Computed values

Calculations on a vanadium-on-Zn substitution in zinc-blende ZnS (net spin 2 μB at charge +1 and 3 μB at charge 0) with r²SCAN (remark: this method missed its lab check) yield an ε(0/+) − E_v of 1.50 eV and an E_c − ε(0/+) of 1.21 eV.

With DD-RSH-CAM, we obtain for Cd on Ce's site in ceria (CeO2) (Fm-3m) (remark: r2SCAN misplaces the host's 4f levels) an ε(0/+) − E_v of 1.65 eV, an E_c − ε(0/+) of 3.49 eV, an ε(2−/0) − E_v of 1.86 eV and an E_c − ε(2−/0) of 3.28 eV.

With DD-PBE0 on r2SCAN geometries, we obtain for an extra Pb atom in OSG (SiCOH) in which one quarter of the bridges are CH₂ (mean over cells' lowest sites) (remark: not checked against measurements; the glass is a bond-switching model) an ε(+/2+) − E_v of 3.34 eV and an ε(0/+) − E_v of 4.53 eV.

With r²SCAN, we obtain for the (S(O) + S(O)) complex in monoclinic Ga₂O₃ (in its lowest form at each charge) (remark: the pair may not be bound; its two charges lie on unlike sites or axes; not checked against measurements) an ε(0/2+) − E_v of 1.24 eV, a pressure coefficient of ε(+2/0) − E_V of 10 meV/GPa and a ∂(E_CBM − ε(+2/0))/∂P of 35 meV/GPa.

With DD-RSH-CAM, we obtain for interstitial Mo in rutile TiO2 (P42/mnm) (remark: a lower state may be missing; less sure for a partly filled d or f shell; a charge may not be stable; this method missed its lab check) an ε(2+/3+) − E_v of 3.28 eV, an E_c − ε(2+/3+) of 0.83 eV, an ε(+/2+) − E_v of 3.47 eV, an E_c − ε(+/2+) of 0.65 eV, an ε(0/+) − E_v of 3.57 eV and an E_c − ε(0/+) of 0.55 eV.

With r²SCAN, we obtain for Na(In) in c-In₂O₃ (on the In site with 6 O neighbours at a mean 2.19 Å, net spin 1 μB at charge +1 and 0 μB at charge 0) (remark: the same atoms are lower as another defect; the host itself traps this carrier about as well; this method missed its lab check) an ε(0/+) − E_v of 0.37 eV and an E_c − ε(0/+) of 1.29 eV.

Calculations on free-standing 1T-SnSe₂ monolayer with As at the Se site with HSE06 (remark: the same atoms are lower as another defect; such values missed their lab check) yield an ε(−/+) − E_v of 0.97 eV, an E_c − ε(−/+) of 0.55 eV and an ε(+1/-1) − E_vac of -5.61 eV.

With HISS, we obtain for Pb(Zn) in zinc selenide ZnSe (net spin 0 μB at charge +2 and 1 μB at charge +1) (remark: this method missed its lab check) an ε(+/2+) − E_v of 0.66 eV and an E_c − ε(+/2+) of 2.20 eV.

Calculations on the (Ti(Hf) + C(O)) complex in hafnium zirconium oxide HfZrO₄ (Pc) (an ordered alloy, in its lowest form at each charge) with r²SCAN (remark: its two charges lie on unlike sites or axes; not checked against measurements) yield an ε(2−/2+) − E_v of 2.46 eV, a pressure coefficient of ε(+2/-2) − E_V of 6 meV/GPa and a ∂(E_CBM − ε(+2/-2))/∂P of 7 meV/GPa.

With G0W0 from r2SCAN + r2SCAN relaxation energies, we obtain for a vanadium-on-Y substitution in monoclinic yttrium aluminum nitride YAl₃N₄ (Cm) (an ordered alloy) (remark: less sure for a partly filled d or f shell; the host's gap may be too narrow; not converged with the cell's size; not checked against measurements) an ε(+/2+) − E_v of 1.64 eV.

Calculations on the (V(In) + Sn(Ga)) complex in monoclinic indium gallium zinc oxide InGaZnO₄ (P2/m) (with its cations ordered, on the In site with 6 O neighbours at a mean 2.19 Å, net spin 2 μB at charge +2 and 1 μB at charge +1) with r²SCAN (remark: the same atoms are lower as another defect; one charge would lose its carrier to a band; this method missed its lab check) yield an ε(+/2+) − E_v of -0.10 eV and an E_c − ε(+/2+) of 1.89 eV.

With r²SCAN, we obtain for Ptᵢ in α-Al₂O₃ (R-3c) (net spin 1 μB at charge -1 and 0 μB at charge -2, in a metastable form at charge -1) (remark: one charge is never the lowest (negative U); this method missed its lab check) an ε(2−/−) − E_v of 3.71 eV and an E_c − ε(2−/−) of 3.44 eV.

With HSE06, we obtain for Pb(Hf) in 1T-HfS₂ (remark: spin-orbit coupling matters here, and is left out; a charge may not be stable) an ε(2−/−) − E_v of 0.95 eV and an E_c − ε(2−/−) of 0.91 eV.

Calculations on P_S in free-standing monolayer 2H-MoS₂ under 4% biaxial tensile strain with r2SCAN+rVV10 (remark: such values missed their lab check) yield an ε(−/0) − E_v of 0.46 eV, an E_c − ε(−/0) of 0.42 eV and an ε(0/-1) − E_vac of -5.44 eV.

Calculations on Au_i in amorphous Si₃N₄ (mean over cells' lowest sites) with PBEsol on r2SCAN geometries (remark: not checked against measurements; a learned potential made the glass; charge or spin leaves the guest in some cells; the guest binds to a flaw of the glass in some cells; an electronic state is unsure; this method may prefer other sites; inside a band) yield an ε(2+/3+) − E_v of -0.67 eV.

With r2SCAN with HSE06 band edges, we obtain for Fe on Al's site in rhombohedral LaAlO3 (R-3c) (remark: less sure for a partly filled d or f shell; r2SCAN misplaces the host's 4f levels; a charge may not be stable; the host's gap may be too narrow; this method missed its lab check) an ε(+/2+) − E_v of 1.42 eV, an E_c − ε(+/2+) of 3.90 eV, an ε(0/+) − E_v of 1.64 eV and an E_c − ε(0/+) of 3.68 eV.

Calculations on Rh(Ti) in tetragonal SrTiO₃ (I4/mcm) (net spin 3 μB at charge +2 and 2 μB at charge +1) with HISS (remark: depends on the cell's size; the host itself traps this carrier about as well; may include a distortion of the host itself; this method missed its lab check) yield an ε(+/2+) − E_v of 0.56 eV and an E_c − ε(+/2+) of 3.50 eV.

With DD-r2SCAN, we obtain for Pd(Sn) in rutile SnO₂ (P4₂/mnm) (net spin 0 μB at charge 0 and 1 μB at charge -1) an ε(−/0) − E_v of 3.16 eV and an E_c − ε(−/0) of 0.83 eV.

Calculations on interstitial Ag in Bi3SbTe6 (R-3m) (an ordered alloy) with DD-RSH-CAM + a hydrogenic model with r2SCAN's band mass (remark: a lower state may be missing; spin-orbit coupling matters here, and is left out; less sure for a partly filled d or f shell; this method missed its lab check) yield an ε(0/+) − E_v of 0.56 eV and an E_c − ε(0/+) of 0.00 eV.

With r2SCAN+rVV10 with HSE06 band edges, we obtain for Ag(Sb) in antimonselite (Sb₂Se₃) (on the 4c site with 6 Se neighbours at a mean 2.95 Å) (remark: a lower state may be missing; less sure for a partly filled d or f shell; a charge may not be stable) an ε(−/0) − E_v of 0.23 eV, an E_c − ε(−/0) of 1.18 eV, an ε(2−/−) − E_v of 0.47 eV and an E_c − ε(2−/−) of 0.94 eV.

Calculations on Ta(Al) in cubic gallium aluminum arsenide Ga₇AlAs₈ (F-43m) (an ordered alloy) with r2SCAN with HSE06 band edges (remark: spin-orbit coupling matters here, and is left out; less sure for a partly filled d or f shell) yield an ε(0/+) − E_v of 0.60 eV and an E_c − ε(0/+) of 0.89 eV.

Calculations on Pd(Sb) in stibnite Sb₂S₃ (Pnma) (on the 4c site with 5 S neighbours at a mean 2.70 Å) with G0W0 from r2SCAN + r2SCAN+rVV10 relaxation energies (remark: less sure for a partly filled d or f shell; not converged with the cell's size; not checked against measurements) yield an ε(0/+) − E_v of 0.36 eV, an ε(−/0) − E_v of 0.73 eV and an ε(3−/−) − E_v of 1.31 eV.

Calculations on Sn(Mg) in orthorhombic magnesium zinc oxide MgZnO₂ (Pmc2₁) (an ordered alloy) with DD-RSH-CAM (remark: a charge may not be stable; the host's gap may be too wide) yield an ε(+/2+) − E_v of 4.34 eV, an E_c − ε(+/2+) of 1.40 eV, an ε(0/+) − E_v of 4.39 eV and an E_c − ε(0/+) of 1.35 eV.

With r²SCAN, we obtain for Mo(Ga) in gallium phosphide GaP (in its lowest form at each charge) (remark: not checked against measurements) an ε(0/+) − E_v of 0.73 eV, a pressure coefficient of ε(+1/0) − E_V of -15 meV/GPa and a ∂(E_CBM − ε(+1/0))/∂P of -4 meV/GPa.

With HSE06, we obtain for Sc-for-Se substitution in a freestanding 2H-phase WSe₂ monolayer (remark: such values missed their lab check) an ε(0/+) − E_v of 0.37 eV, an E_c − ε(0/+) of 1.70 eV, an ε(+1/0) − E_vac of -5.10 eV, an ε(−/0) − E_v of 1.46 eV, an E_c − ε(−/0) of 0.62 eV and an ε(0/-1) − E_vac of -4.02 eV.

Calculations on the (V(Si) + Al(Si)) complex in 4H-SiC (on the hexagonal site of Si and the quasi-cubic site of Si, net spin 2 μB at charge -1 and 3 μB at charge -2) with HSE06 (remark: the same atoms are lower as another defect; the spin is unsure; may be a broken-symmetry spin state; the pair isn't bound at some charges) yield an ε(2−/−) − E_v of 1.70 eV and an E_c − ε(2−/−) of 1.44 eV.

With DD-RSH-CAM + a hydrogenic model with r2SCAN's band mass, we obtain for Y(Zn) in cubic magnesium zinc selenide MgZn₇Se₈ (F-43m) (an ordered alloy, on the 4b site with 4 Se neighbours at a mean 2.47 Å) (remark: this method missed its lab check) an ε(0/+) − E_v of 3.18 eV and an E_c − ε(0/+) of 0.02 eV.

With DD-RSH-CAM, we obtain for Re(Sb) in rhombohedral Sb₂Te₃ (remark: an unsure finite-size correction; spin-orbit coupling matters here, and is left out; less sure for a partly filled d or f shell; a lower state may be missing; this method missed its lab check) an ε(0/+) − E_v of 0.19 eV and an E_c − ε(0/+) of 0.09 eV.

Calculations on Siᵢ in alpha-quartz GeO₂ (P3₁21) with r2SCAN with HSE06 band edges (remark: a lower state may be missing; an unsure finite-size correction; the host's gap may be too narrow; the carriers probably lie mostly on the host's atoms; the guest may have taken a host atom's site) yield an ε(3+/4+) − E_v of 0.97 eV and an E_c − ε(3+/4+) of 4.51 eV.

Calculations on N(O) in magnesium oxide MgO (net spin 1 μB at charge +2 and 2 μB at charge +1) with HISS (remark: one charge is never the lowest (negative U); this method missed its lab check) yield an ε(+/2+) − E_v of 0.65 eV and an E_c − ε(+/2+) of 7.16 eV.

With HSE06, we obtain for the (Zn(Al) + Mg(Al)) complex in aluminum nitride AlN (in its lowest form at each charge) (remark: the spin is unsure; not checked against measurements) an ε(0/+) − E_v of 0.17 eV, a pressure coefficient of ε(+1/0) − E_V of -4 meV/GPa and a ∂(E_CBM − ε(+1/0))/∂P of 47 meV/GPa.

With DD-RSH-CAM, we obtain for Si(Sr) in orthorhombic SrBi₂Ta₂O₉ (Cmc2₁) an ε(0/2+) − E_v of 3.91 eV and an E_c − ε(0/2+) of 0.52 eV.